DFT results

OFR2 gives KRhO2 [P-3m1] an electron band mass of 1.04 m0.
DFT (LDA) gives Rb3AgI2 [Immm] (remark: doubtful) an electron band mass of 0.63 m0.
DFT (r2SCAN) predicts that Rb2SnZn2Te4 [C2/m] (remark: doubtful) has an electron band mass of 0.38 m0.
rev-vdW-DF2 gives Cs2Al2Se3S [Pm] an electron band mass of 0.32 m0.
DFT (r2SCAN) gives PtSeO4 [I-4] an electron band mass of 0.66 m0.
DFT (LDA) predicts that CsNaCdSe2 [I-4m2] has an electron band mass of 0.17 m0.
PBEsol+D3(BJ) predicts that ordered Mg0.75Hg0.25S [Cmmm] has an electron band mass of 0.23 m0.
r2SCAN+D3(BJ) predicts that Ca2AuP [Fm-3m] has an electron band mass of 0.16 m0.
DFT (PBEsol) predicts that Ca4MgSe5 [R-3m] has an electron band mass of 0.41 m0.
DFT (PBEsol) gives SrB2SiO6 [R-3] an electron band mass of 1.65 m0.
mTASK predicts that CaPdO3 [R-3] has an electron band mass of 5.12 m0.
DFT (PBEsol) predicts that ordered Ga0.2Al0.8P [I-4] (remark: doubtful) has an electron band mass of 0.32 m0.